DFT results

[r2SCAN] HfPd12Al3 (P4/mmm): ⟨q_Bader⟩(Hf) = 1.86 e, ⟨q_Bader⟩(Pd) = -0.58 e, ⟨q_Bader⟩(Al) = 1.70 e
[r2SCAN] PtCu2Ga2 (C2/m): ⟨q_Bader⟩(Pt) = -1.00 e, ⟨q_Bader⟩(Cu) = 0.04 e, ⟨q_Bader⟩(Ga) = 0.46 e
[r2SCAN] Ca2MgIn5 (I4/mmm): ⟨q_Bader⟩(Ca) = 1.28 e, ⟨q_Bader⟩(Mg) = 1.18 e, ⟨q_Bader⟩(In) = -0.75 e
[r2SCAN] Y3Co7Ga2 (R-3m): ⟨q_Bader⟩(Y) = 1.55 e, ⟨q_Bader⟩(Co) = -0.60 e, ⟨q_Bader⟩(Ga) = -0.23 e
[r2SCAN] Ag6ScF12 (R-3): ⟨q_Bader⟩(Ag) = 1.06 e, ⟨q_Bader⟩(Sc) = 2.24 e, ⟨q_Bader⟩(F) = -0.72 e
[r2SCAN] La2Rh3AuAs4 (P-4m2): ⟨q_Bader⟩(La) = 1.62 e, ⟨q_Bader⟩(Rh) = -0.49 e, ⟨q_Bader⟩(Au) = -0.49 e, ⟨q_Bader⟩(As) = -0.32 e
[r2SCAN] Mn3Pd6Zn (P-1): ⟨q_Bader⟩(Mn) = 0.86 e, ⟨q_Bader⟩(Pd) = -0.51 e, ⟨q_Bader⟩(Zn) = 0.45 e
[r2SCAN] Y8Ge5Te (I-4): ⟨q_Bader⟩(Y) = 1.56 e, ⟨q_Bader⟩(Ge) = -2.19 e, ⟨q_Bader⟩(Te) = -1.58 e
[r2SCAN] SrNiAl4 (Pmma): ⟨q_Bader⟩(Sr) = 1.28 e, ⟨q_Bader⟩(Ni) = -4.02 e, ⟨q_Bader⟩(Al) = 0.69 e
[r2SCAN] Na2LiCdF6 (P21/c): ⟨q_Bader⟩(Na) = 0.91 e, ⟨q_Bader⟩(Li) = 0.92 e, ⟨q_Bader⟩(Cd) = 1.63 e, ⟨q_Bader⟩(F) = -0.73 e
[r2SCAN] FePd2Cu5 (Pbam): ⟨q_Bader⟩(Fe) = 0.66 e, ⟨q_Bader⟩(Pd) = -0.49 e, ⟨q_Bader⟩(Cu) = 0.07 e
[r2SCAN] V4GeC2As (P-6m2): ⟨q_Bader⟩(V) = 1.32 e, ⟨q_Bader⟩(Ge) = -0.78 e, ⟨q_Bader⟩(C) = -1.78 e, ⟨q_Bader⟩(As) = -0.93 e
[r2SCAN] Rb2KCuF6 (I4/m): ⟨q_Bader⟩(Rb) = 0.91 e, ⟨q_Bader⟩(K) = 0.89 e, ⟨q_Bader⟩(Cu) = 1.75 e, ⟨q_Bader⟩(F) = -0.74 e
[r2SCAN] YZr2Cu9 (R-3m): ⟨q_Bader⟩(Y) = 1.73 e, ⟨q_Bader⟩(Zr) = 1.26 e, ⟨q_Bader⟩(Cu) = -0.47 e
[r2SCAN] Ca3Si2P4 (P2_1/c): ⟨q_Bader⟩(Ca) = 1.46 e, ⟨q_Bader⟩(Si) = 1.49 e, ⟨q_Bader⟩(P) = -1.84 e
[r2SCAN] LaYPt4Sn2 (P-6m2): ⟨q_Bader⟩(La) = 1.66 e, ⟨q_Bader⟩(Y) = 1.84 e, ⟨q_Bader⟩(Pt) = -1.17 e, ⟨q_Bader⟩(Sn) = 0.59 e